Computed values

| formula | space group | system | method | result |
|---|---|---|---|---|
| Cs$_2$YCuBr$_6$ | No. 8 | - | r2SCAN | calculated band gap 3.01 eV |
| BaCaSi | No. 62 | gap: own, wavelength: 589, thickness: 500 | r2SCAN with independent particles and LAK's gap | electronic contribution to the relative permittivity at the independent-particle level 13.98 |
| NaSb7Te2 | R-3m | - | r2SCAN+rVV10 | D$_{calc}$ 6.28 g/cm3; decomposition energy (negative if stable) 88 meV per atom; cohesive energy of the solid 2.70 eV/atom; electronic density of states at the Fermi level N(E$_F$) 0.17 per eV per atom |
| Ba2ThPoO6 | P21/c | - | r2SCAN | D$_{calc}$ 7.65 g/cm3; decomposition energy (negative if stable) 10 meV per atom; cohesive energy of the solid 5.71 eV/atom |